Computed values

| Crystal | Space group | System | Functional | Result |
|---|---|---|---|---|
| Zr6NO2 | Pnnm, orthorhombic | neutral V_N, 36-atom supercell | HSE06 hybrid DFT | density of states within about 0.4 eV of the Fermi level 0.377 states/eV per atom |
| (101) La2Y4Sn3O2 surface | I4/mmm, tetragonal | 13.7 Å thick | r2SCAN+rVV10 | work function 2.71 eV |